Simulation summary

HSE06 gives HfPbCa2Si2O10 (P-1, no. 2) a theoretical energy band gap of 4.14 eV.

HSE06 predicts that InMgAsTe (R3m, no. 160) has a theoretical energy band gap of 0.89 eV.

r²SCAN gives HfMn2N3 (C2/m, no. 12) a theoretical energy band gap of 0.00 eV.

r²SCAN predicts that CsScS2 (I-42d) has a theoretical energy band gap of 3.24 eV.

HSE06 predicts that BiBa3As3 (P213, no. 198) has a theoretical energy band gap of 1.47 eV.

r²SCAN gives ZnNiP (F-43m, no. 216) a theoretical energy band gap of 0.00 eV.

HSE06 predicts that Sn2NaAs3 (Cmc21, no. 36) has a theoretical energy band gap of 0.93 eV.

G0W0 with spin-orbit coupling gives Cs3TeSe (P-6, no. 174) a theoretical energy band gap of 3.00 eV.

GGA-PBEsol predicts that BaB2C2 (P4/mbm) has a theoretical energy band gap of 0.00 eV.

r²SCAN predicts that Co3NiAl2Si4 (P3m1) has a theoretical energy band gap of 0.00 eV.

r²SCAN predicts that Pt4CuAl (Cmmm) has a theoretical energy band gap of 0.00 eV.

GGA-PBEsol predicts that Nb2FeO3 (P4/mmm, no. 123) has a theoretical energy band gap of 0.00 eV.